{"formula": "C1 Co6 Pa2", "sg": "Fm-3m", "xc": "DFT-r2SCAN", "volume [Å³/atom]": 12}
{"formula": "N2 O1 Ti2", "sg": "P1", "xc": "r2SCAN+rVV10", "volume [Å³/atom]": 10}